{"formula": "Br–Si(100)(2×1) with one Si–Br bond per dimer atom", "case": "surface Si atom (bonded to 3 Si, and to C of the adsorbate; 2.0 Å below the adsorbate-free surface's top heavy atom) beside reacted AlMe3 (split into C2H6AlBr (with Br from the slab, with no bond to the surface) and CH3 (on Si)), adsorbate coverage of 0.85 per nm²", "xc": "HSE06 ΔSCF on r2SCAN+rVV10 geometries", "remark": "its lab check passed, but had no case like this; other products may be lower", "E_B(Si 2p3/2) (adsorbate-free surface E_vac = 0, calibrated to one experimental line) [eV]": 105.00, "Si 2p3/2 binding energy shift relative to the substrate peak [eV]": 0.19}